r2SCAN+rVV10 predicts that Cs1 Ga1 Hf6 Si9 Te2 (P-4m2, No. 115) has a ρ of 8.11 g/cm^3, an energy of cohesion of 5.55 eV/atom and an electronic density of states at the Fermi level N(E_F) of 0.20 per eV per atom. DFT (r2SCAN) predicts that Ni1 Sc1 Zr1 (P4/mbm, No. 127) has a ρ of 5.77 g/cm^3, an energy above the lowest-energy combination of other phases of 99 meV atom⁻¹, an energy of cohesion of 5.05 eV/atom and an electronic density of states at the Fermi level N(E_F) of 1.11 per eV per atom. Experiment gives CaTiO3 (Pnma) a density of 4 g/cm³. DFT (r2SCAN) predicts that orthorhombic CaTiO3 has a ρ of 4.05 g/cm^3, an energy above the lowest-energy combination of other phases of -32 meV atom⁻¹ and an energy of cohesion of 6.51 eV/atom. DFT (r2SCAN) predicts that Li1 Mg1 Na1 Sb1 Se4 Tl1 (R3m, No. 160) has a ρ of 4.99 g/cm^3, an energy above the lowest-energy combination of other phases of 39 meV atom⁻¹ and an energy of cohesion of 3.06 eV/atom. r2SCAN+rVV10 predicts that Sc5O7 (C2/m) has a ρ of 4.30 g/cm^3, an energy above the lowest-energy combination of other phases of 44 meV atom⁻¹, an energy of cohesion of 7.18 eV/atom and an electronic density of states at the Fermi level N(E_F) of 0.11 per eV per atom. r2SCAN+U+rVV10 predicts that Co5 O12 Te3 (P3, No. 143) has a ρ of 5.68 g/cm^3 and an energy above the lowest-energy combination of other phases of 35 meV atom⁻¹. In experiments on Ca2 S4 Sn1 (Pnma), the density is 2.9256 g/cm³ (orthorhombic, calculated from X-ray cell). r2SCAN+rVV10 gives Ca2 S4 Sn1 (Pnma, No. 62) a ρ of 2.94 g/cm^3, an energy above the lowest-energy combination of other phases of 22 meV atom⁻¹ and an energy of cohesion of 4.49 eV/atom. r2SCAN+rVV10 predicts that C1 F1 Na3 O3 (R-3c, No. 167) has a ρ of 2.83 g/cm^3, an energy above the lowest-energy combination of other phases of 4 meV atom⁻¹ and an energy of cohesion of 4.74 eV/atom. DFT (PBEsol) gives Al2 Be1 C2 (P1, No. 1) a ρ of 2.88 g/cm^3 and an energy above the lowest-energy combination of other phases of 27 meV atom⁻¹. revTPSS predicts that Al1 Ga1 (P4/nmm, No. 129) has a ρ of 4.82 g/cm^3 and an electronic density of states at the Fermi level N(E_F) of 0.38 per eV per atom. DFT (r2SCAN) gives As1 Ni3 Sn1 (Pnma, No. 62) a ρ of 8.78 g/cm^3, an energy above the lowest-energy combination of other phases of 36 meV atom⁻¹, an energy of cohesion of 4.24 eV/atom and an electronic density of states at the Fermi level N(E_F) of 0.43 per eV per atom. DFT (r2SCAN) gives LiBa4Ta3N8 (P21/c) a ρ of 6.93 g/cm^3, an energy above the lowest-energy combination of other phases of 50 meV atom⁻¹ and an energy of cohesion of 5.75 eV/atom. DFT (r2SCAN) gives Co1 Ni2 (Immm, No. 71) a ρ of 9.24 g/cm^3, an energy above the lowest-energy combination of other phases of 6 meV atom⁻¹, an energy of cohesion of 4.69 eV/atom and an electronic density of states at the Fermi level N(E_F) of 0.75 per eV per atom. DFT (r2SCAN) predicts that Al2 Cs1 N3 Sc8 Te2 (P4/mmm, No. 123) has a ρ of 4.09 g/cm^3, an energy above the lowest-energy combination of other phases of 35 meV atom⁻¹, an energy of cohesion of 5.04 eV/atom and an electronic density of states at the Fermi level N(E_F) of 0.33 per eV per atom. DFT (LDA) gives K1 Li1 Sn2 (I41/acd, No. 142) a ρ of 3.60 g/cm^3 and an energy above the lowest-energy combination of other phases of 101 meV atom⁻¹. In the lab, B1 Li1 Mg1 N2 (tetragonal) shows a density of 1.81 g/cm³ (X-ray density). DFT (r2SCAN) predicts that B1 Li1 Mg1 N2 (I-4m2, No. 119) has a ρ of 1.85 g/cm^3, an energy above the lowest-energy combination of other phases of -17 meV atom⁻¹ and an energy of cohesion of 4.89 eV/atom.